Task: estimate the PET-OMat-S (machine-learned potential) result for WCs2O2S2 (C2/c, #15) (biaxially strained by -0.75% in the (001) plane).
Answer: average volume per atom 32 Å3/atom